First-principles data

- Sr2P2TeO9 (P-1), holes: r2SCAN+SOC (remark: The holes are so heavy that they may hop rather than move in bands, which the calculation assumes) S at carrier concentration 1e+18 cm⁻³ and T = 600 K 739 μV/K, S at carrier concentration 1e+19 cm⁻³ and T = 600 K 541 μV/K, S at carrier concentration 1e+20 cm⁻³ and T = 600 K 342 μV/K, S at carrier concentration 1e+21 cm⁻³ and T = 600 K 142 μV/K
- monoclinic CuBS₂ (P2₁), electron transport: r2SCAN+SOC (remark: The undoped crystal's own electrons and holes change the coefficient by 10 μV/K or more up to 10¹⁸ per cm³ at 900 K, and the second set's often at heavier doping and lower temperature too. Those values hang on the gap, and on giving electrons and holes the same relaxation time. r2SCAN usually makes a gap too narrow. HSE06 gives these bands a gap of 1.96 eV) S at carrier concentration 1e+18 cm⁻³ and T = 600 K -684 μV/K, S at carrier concentration 1e+19 cm⁻³ and T = 600 K -486 μV/K, S at carrier concentration 1e+20 cm⁻³ and T = 600 K -290 μV/K, S at carrier concentration 1e+21 cm⁻³ and T = 600 K -111 μV/K